Calculated properties

Task: estimate the r2SCAN+SOC result for zirconium at the tantalum position (Zr_Ta) in cubic W5Ta3 (Im-3m) (1 in 12) (remark: doubtful: it includes the strain energy of another functional's geometry).
Answer: ΔE_sub 1.1 eV

Q: What does optPBE-vdW give for Sn substituting for Ge (site 1 of 2) in La8Ge5Te (I-4) (1 in 10)?
A: The ΔE_sub is 0.3 eV.

Task: estimate the PET-OMat-S (machine-learned potential) result for Zr substituting for Ta in A15 Ta3Au (Pm-3n) (1 in 24).
Answer: ΔE_sub -0.2 eV

Q: What does r²SCAN give for palladium at the platinum position (Pd_Pt) (next to 4 Co and 8 Fe) in monoclinic Pt3CoFe4 (C2/m) (1 in 12) (remark: doubtful: the cells may differ in a second way, such as a distortion that only some of them made, so their differences needn't come from the stated change)?
A: The ΔE_sub is 0.3 eV.